DFT results

Hf2CoNiSi2 in R3m, neutral Ni-on-Si antisite (next to 3 Co and 1 Ni), 24-atom cell; HSE; electronic DOS in a window of about ±0.4 eV centered on the Fermi energy: 0.177 states/eV per atom; spin polarization near E_F: 20.45 %; total spin magnetic moment of the cell: 3.986 μB; maximum site-projected spin moment: 1.615 μB
Pd5SnP in P4/mmm, Sb substituting for Sn, 1 in 4; OFR2; electronic DOS in a window of about ±0.4 eV centered on the Fermi energy: 0.438 states/eV per atom
rhombohedral LaBaTe2 in R3m, Sr(Ba), 1 of 7 replaced; MS-PBEl; electronic DOS in a window of about ±0.4 eV centered on the Fermi energy: 0.514 states/eV per atom
monoclinic WTa2Zr2C5 in Cm, neutral V(Zr) (site 2 of 2), supercell size: 30 atoms; optB88-vdW; electronic DOS in a window of about ±0.4 eV centered on the Fermi energy: 0.259 states/eV per atom
Zr3O in R-3c; MS-PBEl; electronic DOS in a window of about ±0.4 eV centered on the Fermi energy: 0.559 states/eV per atom
hexagonal InHf4GeN2 in P-6m2; DFT-LDA; electronic DOS in a window of about ±0.4 eV centered on the Fermi energy: 0.382 states/eV per atom
monoclinic TaZr2HfS8 in C2/m, Bi(S) (site 3 of 4), 1 of 16 replaced; rev-vdW-DF2; electronic DOS in a window of about ±0.4 eV centered on the Fermi energy: 0.391 states/eV per atom
orthorhombic Co2Y5Si in Fmmm, Fe(Co) (site 1 of 2), 1 of 8 replaced; HISS (remark: doubtful: it relaxed to a cell whose proportions differ from the given one's by over 8%); electronic DOS in a window of about ±0.4 eV centered on the Fermi energy: 0.596 states/eV per atom; spin polarization near E_F: 3.42 %; total spin magnetic moment of the cell: 5.979 μB; maximum site-projected spin moment: 3.296 μB
tetragonal TiLaPO in P4/nmm, Zr(La), 1 of 8 replaced; AM05; electronic DOS in a window of about ±0.4 eV centered on the Fermi energy: 0.541 states/eV per atom
Cu3AsSSe3 in Cm, Ge substituting for As, 1 in 4; r²SCAN; electronic DOS in a window of about ±0.4 eV centered on the Fermi energy: 0.352 states/eV per atom
trigonal Al6RhIr3 in P3m1, neutral V(Al) (site 5 of 6), supercell size: 30 atoms; BLYP; electronic DOS in a window of about ±0.4 eV centered on the Fermi energy: 0.480 states/eV per atom
tetragonal Al8Mn4Y in I4/mmm, neutral Y(Al) (12-fold site), supercell size: 26 atoms; r²SCAN+rVV10; electronic DOS in a window of about ±0.4 eV centered on the Fermi energy: 0.617 states/eV per atom
tetragonal Ta4ZrC5 in I4/mmm, W(Ta) (site 2 of 2), 1 of 20 replaced; r²SCAN; electronic DOS in a window of about ±0.4 eV centered on the Fermi energy: 0.286 states/eV per atom
Pt3In2 in P63/mmc, Hg substituting for In (site 2 of 3), 1 in 16; HISS; electronic DOS in a window of about ±0.4 eV centered on the Fermi energy: 0.188 states/eV per atom
rhombohedral Ag2Sr3 in R-3; optB88-vdW; electronic DOS in a window of about ±0.4 eV centered on the Fermi energy: 0.711 states/eV per atom
ZrCoSiGe in R3m, As substituting for Si, 25% As; DFT-LDA; electronic DOS in a window of about ±0.4 eV centered on the Fermi energy: 0.540 states/eV per atom